Calculated properties

| compound | symmetry | case | functional | result |
|---|---|---|---|---|
| chalcopyrite zinc silicon nitride | - | pressurized to 3 GPa | TASK | calculated minimum direct energy gap 4.545 eV |
| Sc3RuGaAl2Ge2 | Amm2 | - | PET-OMat-S (machine-learned potential) | mean atomic volume 17.7 Å^3/atom |